Simulation summary

DFT (r2SCAN) predicts that CmPO4 in P2_1/c has a separation between the lowest conduction band and the next one of the same spin of 0.00 eV, an effective mass of a hole (m*_h) of 11 m_0, a m_dh* of 13 m_0, a hole effective density of states (Nv) at 300 K of 1.2e+21 cm^-3 and a VB1–VB2 splitting in the spin channel of the VBM of 0.00 eV. DFT (r2SCAN) gives GdAlO3 (gadolinium aluminate) in Imma a separation between the lowest conduction band and the next one of the same spin of 0.00 eV, an effective mass of a hole (m*_h) of 1.9 m_0, a m_dh* of 4.0 m_0, a hole effective density of states (Nv) at 300 K of 2e+20 cm^-3 and a VB1–VB2 splitting in the spin channel of the VBM of 0.01 eV. r2SCAN+U gives KCoF4 in Cmcm a separation between the lowest conduction band and the next one of the same spin of 0.00 eV, an effective mass of a hole (m*_h) of 4.9 m_0, a m_dh* of 8.2 m_0, a hole effective density of states (Nv) at 300 K of 5.9e+20 cm^-3 and a VB1–VB2 splitting in the spin channel of the VBM of 0.00 eV. DFT (r2SCAN) predicts that GdSiBO5 in P3_1 has a separation between the lowest conduction band and the next one of the same spin of 0.00 eV, an exchange splitting between the conduction band minima of the two spin channels of 1.60 eV, an effective mass of a hole (m*_h) of 2.8 m_0, a m_dh* of 7.6 m_0, a hole effective density of states (Nv) at 300 K of 5.2e+20 cm^-3 and a VB1–VB2 splitting in the spin channel of the VBM of 0.39 eV. r2SCAN+U gives CeMn(AsO4)2 in I-4m2 a separation between the lowest conduction band and the next one of the same spin of 0.00 eV, an effective mass of a hole (m*_h) of 8.6 m_0, a m_dh* of 7.5 m_0, a hole effective density of states (Nv) at 300 K of 5.1e+20 cm^-3 and a VB1–VB2 splitting in the spin channel of the VBM of 0.24 eV. r2SCAN+U predicts that NaCo2AlF8 in P2/m has a separation between the lowest conduction band and the next one of the same spin of 0.00 eV, a m_dh* of 27 m_0, a hole effective density of states (Nv) at 300 K of 3.5e+21 cm^-3 and a VB1–VB2 splitting in the spin channel of the VBM of 0.00 eV. DFT (r2SCAN) predicts that GdCm(PO4)2 in I-4m2 has a separation between the lowest conduction band and the next one of the same spin of 0.00 eV, an exchange splitting between the conduction band minima of the two spin channels of 0.53 eV, an effective mass of a hole (m*_h) of 8.5 m_0, a m_dh* of 8.2 m_0, a hole effective density of states (Nv) at 300 K of 5.9e+20 cm^-3 and a VB1–VB2 splitting in the spin channel of the VBM of 0.00 eV.